DFT results

* palladium tin selenide PdSnSe₄, neutral Se antisite on the Sn site (SeSn) in a sheet, 36-atom simulation cell: r2SCAN meta-GGA E_vac − E_VBM 5.97 eV
* tetragonal Ag₂HgGeTe₄(100) surface (I4̄2m), film thickness 12.7 Å: r2SCAN meta-GGA CBM depth below vacuum 4.80 eV
* NiCu8 (I4/mmm), (001) surface, 5.3 Å film: DFT (PBEsol) surface energy per unit area 1.96 J/m²
* monoclinic Te₄O₄SeS₃ (Cm): HSE06+D3 E_mix (ref. TeOSe and TeOS, both P21/m) -0.353 meV atom⁻¹
* tetragonal strontium cobalt ruthenium germanide SrCoRuGe₂ (I4̄m2): DFT-LDA (remark: doubtful: it includes the strain energy of another functional's geometry) E_f -0.50 eV per atom
* rhombohedral lithium titanium oxide LiTi₃O₆ (R3), neutral Li antisite on the Ti site (LiTi) (site 3 of 3), 40-atom simulation cell: r2SCAN meta-GGA D(E) averaged from about 0.4 eV below to about 0.4 eV above EF 0.265 states/eV per atom, spin polarization around the Fermi energy 27.69 %, cell spin magnetic moment 0.997 Bohr magnetons, maximum local spin moment 0.128 Bohr magnetons
* monoclinic ordered SrNiSn₀.₅Ge₁.₅ (Cm): SevenNet-0 (machine-learned potential) Hill shear modulus 18.22 GPa, modulus of elasticity (Hill average) 49.98 GPa, Γ-point frequency of the computational cell's topmost phonon branch 225.1 cm^-1, polycrystalline Poisson's ratio ν (Hill average) 0.372, polycrystalline longitudinal elastic wave velocity vl 3.822 km/s, aggregate shear-wave velocity VS 1.728 km/s
* lithium azide (LiN3) (C2/m), (010) surface, 11.5 Å film: TASK E_vac − E_VBM 6.13 eV
* tetragonal calcium indium oxide Ca₄In₂O (I4₁/amd), Mg dopant on a Ca site (MgCa) (13-fold site), 1/16 substitution: optB88-vdW (remark: doubtful: it includes the strain energy of another functional's geometry) ΔE_sub 0.83 eV
* MgCd2HgTe4, (11-20) film, about 9 Å thick, with S for the outermost Te: r2SCAN meta-GGA E_vac − E_VBM 5.68 eV
* orthorhombic NbMo₅PtAg intermetallic (Pmm2), Au dopant on an Ag site (AuAg), 1/4 substitution: HSE06 hybrid DFT ΔE_sub -1.07 eV
* SiP (R3m), sheet, 2 layers: PBEsol+D3(BJ) cleavage energy Ecl 0.61 J/m²